Calculated properties

DFT-PBE predicts that VZr₃Sb₅ (space group P6₃/mcm) has a density of 7.64 g/cm³, a cohesion energy of 4.49 eV per atom and a N(E_F) of 0.85 per eV per atom. DFT-r2SCAN predicts that InAu (space group P6₃/mmc) has an E_form of -0.3 eV per atom. As measured, InAu (phase not stated) has a formation enthalpy of -10.8 kcal/mol, or -0.234 eV/atom (298.15 K). r2SCAN+U predicts that NiMnO₅S (space group C2/c) has a magnetic moment of 0.0 Bohr magnetons per atom. r2SCAN+rVV10 predicts that MgMn3Te4 (space group Fdd2) has a max. atomic moment of 4.39 μB, a J_s of 0.00 T and a lowest energy among non-FM spin configurations, referenced to FM of -115 meV per magnetic atom. DFT-r2SCAN predicts that Ni₃Sb (space group Pmmn) has an E_form of -0.1 eV per atom. When Ni3Sb (Pmmn) is measured, the formation enthalpy is -75.3 kJ/mol (δ). DFT-HSE06 predicts that orpiment (arsenious sulfide) (space group P2₁/c) has a calculated minimum direct band gap of 3.00 eV. Experiment gives As2S3 (phase not stated) a smallest direct gap of 2.9 eV (single crystal, optical absorption and reflectivity). r2SCAN+D4 predicts that ThIBr (space group R3m) (remark: the crystal is unstable) has a reaction energy for release of solid iodine of 1.81 eV per I atom. DFT-PBE predicts that Ta₄HoC₅ (space group C2/m) has a bulk modulus B_0 of 274 GPa. DFT-r2SCAN gives FeCoCsO₄ (space group I4̄) a calculated minimum direct band gap of 1.33 eV. DFT-PBE gives MnBe3 (space group Cmmm) a magnetic moment of 0.0 Bohr magnetons per atom. r2SCAN+rVV10 gives europous bromide (space group Pnma) a magnetic moment of 2.3 Bohr magnetons per atom. DFT-PBE gives DySBr (space group R3̄m) a density of 4.86 g/cm³. As measured, DySBr (FeOCl type, Pmmn) has a density of 5.24 g/cm³ (X-ray density).